Simulation summary

We ran revTPSS on trigonal AlGa3P4 [P3m1] (remark: doubtful: it includes the strain energy of another functional's geometry) and found that its ΔH_f is -0.4 eV atom⁻¹.

We ran HSE06+BSE on monoclinic Br4InNa2Tl [P2/m] and found that its index of refraction at 589 nm (excitons included) is 2.308.